Computed values

ordered Sc₀.₇₅Al₀.₂₅N (#12), (001) plane strained biaxially by +0.75%
functional: DFT (PBEsol)
strain energy Es: 1.575 meV atom⁻¹
average in-plane normal stress (+ tensile, − compressive): 3.419 GPa

Hg3ZnSTe3 (R3m), +1.2% biaxial strain in the (11-20) plane
functional: DFT (LDA)
strain energy Es: 1.989 meV atom⁻¹
average in-plane normal stress (+ tensile, − compressive): 0.884 GPa

ordered In₀.₂₅Ga₀.₇₅P₀.₇₅As₀.₂₅ (#38), +1% strain along [001], no Poisson relaxation
functional: GFN1-xTB (tight binding)
strain energy Es: 0.702 meV atom⁻¹
uniaxial normal stress (compression negative): 0.969 GPa

Hg2Zn2Se3Te (Cm), +2.4% biaxial strain in the (001) plane
functional: Stillinger-Weber (force field)
strain energy Es: 7.978 meV atom⁻¹
average in-plane normal stress (+ tensile, − compressive): 1.963 GPa

AlBN₂ (#6), +3.6% (100) biaxial strain, out-of-plane dimension fixed
functional: r²SCAN+rVV10
strain energy Es: 40.50 meV atom⁻¹
average in-plane normal stress (+ tensile, − compressive): 18.42 GPa

HfZr₂Ru₃ (#123), -4.5% [001] uniaxial strain
functional: MACE-MPA-0 (machine-learned potential)
strain energy Es: 34.00 meV atom⁻¹
uniaxial normal stress (compression negative): -14.41 GPa

InGeGaTe₃ (#107), (100) plane strained biaxially by +2%
functional: SCAN+rVV10
strain energy Es: 3.518 meV atom⁻¹
average in-plane normal stress (+ tensile, − compressive): 1.220 GPa

KGaSnS₄ (#82), (001) plane strained biaxially by +1.5%
functional: DFT (LDA)
strain energy Es: 1.592 meV atom⁻¹
average in-plane normal stress (+ tensile, − compressive): 0.651 GPa